Simulation summary

r2SCAN run on Sb2Se5 in P21/c (remark: doubtful) finished: electron effective mass m* = 1.37 m_0
PBE+D3(BJ) run on orthorhombic Sb2Se3 in Pnma, ε_[001] = -3%, uniaxial (remark: doubtful) finished: electron effective mass m* = 0.16 m_0 [expt.: unstrained Sb2Se3 (Pnma): electron mass 2.2 m_e]